r²SCAN+SOC predicts that Sc substituting for Ca in Ca2Zn7Al [P-4m2] (1 in 8) has a density of states within about 0.4 eV of the Fermi level of 0.415 states/eV per atom.
hybrid DFT (HSE06) predicts that Ba5As2 [P-1] has a density of states within about 0.4 eV of the Fermi level of 0.726 states/eV per atom.
DFT (PBEsol) predicts that the point defect Y_{Sc} in NaCl-type ScS (1/27 substitution) has a density of states within about 0.4 eV of the Fermi level of 0.493 states/eV per atom.
r²SCAN+D3(BJ) predicts that Ta3MoS7Se [R3m] has a density of states within about 0.4 eV of the Fermi level of 0.488 states/eV per atom.
DFT (r2SCAN) predicts that a neutral Ge vacancy in Ca2Cu3Ge [P63/mmc] (36-atom cell) has a density of states within about 0.4 eV of the Fermi level of 0.411 states/eV per atom.
DFT (r2SCAN) predicts that the neutral point defect Vac_{In} in V6PtIn [Pm-3] (32 atoms/cell) has a density of states within about 0.4 eV of the Fermi level of 1.196 states/eV per atom.
SOGGA predicts that Y2GaSnGe [P21/m] has a density of states within about 0.4 eV of the Fermi level of 0.533 states/eV per atom.
MS-PBEl gives the neutral point defect Al_{i} in CaCuAl [I4/mmm] (30 atoms/cell) a density of states within about 0.4 eV of the Fermi level of 0.352 states/eV per atom.
r²SCAN-L gives Ge3BiGaTe6 [Cm] (remark: doubtful: the average over energy may be far from the value at the Fermi level itself, and can even change the other way) a density of states within about 0.4 eV of the Fermi level of 0.343 states/eV per atom.
r²SCAN+rVV10 gives Co substituting for Ru (site 2 of 2) in RuCu3O6 [R-3] (1 in 4) a density of states within about 0.4 eV of the Fermi level of 0.357 states/eV per atom, a spin polarisation near the Fermi level of -30.38 %, a net spin moment of the cell of 6.99 μB and a largest spin moment on one atom of 2.745 μB.
hybrid DFT (HSE06) predicts that the neutral point defect V_{Si} (site 6 of 6) in SnSi3 [P3m1] (32 atoms/cell) has a density of states within about 0.4 eV of the Fermi level of 0.155 states/eV per atom.
DFT (PBEsol) gives a neutral Sc interstitial in ScCu6O8 [Fm-3m] (30-atom cell) a density of states within about 0.4 eV of the Fermi level of 0.434 states/eV per atom.
DFT (PBEsol) predicts that the point defect Y_{Gd} in GdPdCd [P-62m] (16.7% Y substitution) has a density of states within about 0.4 eV of the Fermi level of 0.949 states/eV per atom, a spin polarisation near the Fermi level of -26.62 %, a net spin moment of the cell of 35.99 μB and a largest spin moment on one atom of 7.031 μB.
DFT (PBEsol) gives the neutral point defect V_{Ba} in Ba4Sb3 [I-43d] (28 atoms/cell) a density of states within about 0.4 eV of the Fermi level of 0.952 states/eV per atom.
DFT (PBEsol) predicts that the point defect S_{P} (site 1 of 3) in Ca2Ir3RhP4 [C222] (1/12 substitution) has a density of states within about 0.4 eV of the Fermi level of 0.443 states/eV per atom.
HISS gives BaCuO2 [P3121] a density of states within about 0.4 eV of the Fermi level of 0.334 states/eV per atom.
DFT (PBEsol) gives Y2Au4ZnGa3 [P-4m2] a density of states within about 0.4 eV of the Fermi level of 0.483 states/eV per atom.
hybrid DFT (HSE06) gives the point defect In_{Au} in Co2AuSn [Pmmm] (doped with 25% indium and biaxially strained by +1% in the (100) plane (tetragonal {110})) (remark: doubtful: the cell isn't fully relaxed) a density of states within about 0.4 eV of the Fermi level of 0.275 states/eV per atom, a spin polarisation near the Fermi level of -14.34 %, a net spin moment of the cell of 14.93 μB and a largest spin moment on one atom of 1.961 μB.
AM05 predicts that the neutral point defect Ag_{As} in Ag3AsSe4 [P-43m] (32 atoms/cell) has a density of states within about 0.4 eV of the Fermi level of 0.534 states/eV per atom.
DFT (r2SCAN) gives the point defect Au_{Fe} in Fe4PtPd [F-43m] (6.25% Au substitution) a density of states within about 0.4 eV of the Fermi level of 0.499 states/eV per atom, a spin polarisation near the Fermi level of -48.56 %, a net spin moment of the cell of 45.01 μB and a largest spin moment on one atom of 2.991 μB.
rev-vdW-DF2 predicts that the point defect Cr_{Nb} in Nb2C [Pbcn] (1/16 substitution) has a density of states within about 0.4 eV of the Fermi level of 0.541 states/eV per atom.
r²SCAN+rVV10 gives Fe13Ge3 [Pm-3m] a density of states within about 0.4 eV of the Fermi level of 0.646 states/eV per atom, a spin polarisation near the Fermi level of -43.04 % and a largest spin moment on one atom of 2.863 μB.
DFT (PBEsol) gives Hf3Ir3Co3AlIn2 [Imm2] a density of states within about 0.4 eV of the Fermi level of 0.462 states/eV per atom, a spin polarisation near the Fermi level of 24.93 %, a shear modulus (Hill average) of 75.73 GPa, a Young's modulus (Hill average) of 201.3 GPa, a highest zone-centre vibration of the computed cell of 299.4 cm⁻¹ and a largest spin moment on one atom of 0.957 μB.
DFT-LDA predicts that the neutral point defect Li_{i} in Sn2Ge3 [C2/m] (30 atoms/cell) has a density of states within about 0.4 eV of the Fermi level of 0.222 states/eV per atom.
r²SCAN+D3(BJ)+SOC predicts that HfZrSn [P31m] has a density of states within about 0.4 eV of the Fermi level of 0.547 states/eV per atom.
r²SCAN+D3(BJ) predicts that Nb5O2 [I4/mmm] has a density of states within about 0.4 eV of the Fermi level of 0.561 states/eV per atom.
DFT (r2SCAN) gives Ru3CoAl4 [P4/mmm] a density of states within about 0.4 eV of the Fermi level of 0.647 states/eV per atom.
r²SCAN+rVV10 gives the neutral point defect V_{La} (next to 2 Bi, 1 Co, 4 La and 3 Sn) in La4CoSnBi [P21/m] (28 atoms/cell) a density of states within about 0.4 eV of the Fermi level of 0.540 states/eV per atom.
DFT (PBEsol) predicts that TiV3Rh4 [I4/mmm] has a density of states within about 0.4 eV of the Fermi level of 1.171 states/eV per atom.
rev-vdW-DF2 predicts that Hf2TiSnS4Se4 [C2/m] has a density of states within about 0.4 eV of the Fermi level of 0.218 states/eV per atom and an energy of mixing from HfTiS2Se2 and HfSnS2Se2 in the P2/m structure of 21.62 meV/atom.
hybrid DFT (HSE06) gives the point defect Cu_{Pd} in V5Pd [C2/m] (1/4 substitution) a density of states within about 0.4 eV of the Fermi level of 0.679 states/eV per atom.
hybrid DFT (HSE06) predicts that the point defect Li_{Ag} (site 2 of 5) in Pd4Ag5Sn3 [P3m1] (1/20 substitution) has a density of states within about 0.4 eV of the Fermi level of 0.287 states/eV per atom.